When Al/Sc-terminated Al<sub>3</sub>Sc(111) with F in a subsurface interstitial position (9 F adatoms per cell (10.3 nm⁻²), the most weakly bound one moved to its preferred subsurface site no deeper than 2.15 Å while the rest remain adsorbed) is calculated with rev-vdW-DF2 (remark: this method missed its lab check on pure metals; reference state: metastable, as a structure with a displaced host atom lies lower), the ΔE relative to on-surface F is 1.24 eV.
We ran BEEF-vdW on rescaled rev-vdW-DF2 geometries on an interstitial F impurity in the subsurface of Mo(321) (stepped) (3 F adatoms per cell (5.4 nm⁻²), the most weakly bound one moved to its preferred subsurface site no deeper than 2.15 Å while the rest remain adsorbed) (remark: the same calculation in rev-vdW-DF2 missed its lab check on pure metals) and found that its ΔE relative to on-surface F is 5.44 eV.